DFT results

CsLaTi2O6 (P4/mmm), element: O, temperature: 1200, vacancies: 0
functional: PET-MAD corrected by r2SCAN, by classical dynamics
log10 of O's tracer diffusion coefficient (or its upper limit) at 1200 K in the perfect crystal, in dynamics under a potential corrected by DFT: -6.23 cm²/s
log10 of O's ionic conductivity (or its upper limit) at 1200 K in the perfect crystal, in dynamics under a potential corrected by DFT: -0.63 S/cm
activation energy of O's diffusion in the perfect crystal, in dynamics under a potential corrected by DFT: 0.58 eV